Calculated properties

Crystal & Case & Method & Remark & Magnetic moment within the departing fragment's atomic spheres at 41.8 fs [μB] & Magnetic moment within the departing fragment's atomic spheres at 91.3 fs [μB] & Magnetic moment within the departing fragment's atomic spheres at 154.3 fs [μB] & Magnetic moment within the departing fragment's atomic spheres at 235.3 fs [μB] & Magnetic moment within the departing fragment's atomic spheres at 329.8 fs [μB] & Magnetic moment within the departing fragment's atomic spheres at 424.3 fs [μB] \\
\hline
initially bare amorphous HfO2, then modified (added HBr: 7.5 per nm²) & recoil ejection of HfBr3 from the surface, kick along the outward normal to the group HfBr3 as a whole, which has 2 Hf-Br and 1 Hf-O bonds to the surface and whose Hf lies 1.29 Å below the highest atom, 1.19 nm² cell at 0 K, one trajectory after a recoil of 3.584 eV, the departing fragment being the kicked atoms with any ligands that hung on them, less any that have broken away & r²SCAN molecular dynamics & may be off, as the trajectory didn't conserve energy well; a learned potential made the glass & 0.00 & 0.00 & 0.00 & 0.00 & 0.00 & 0.00 \\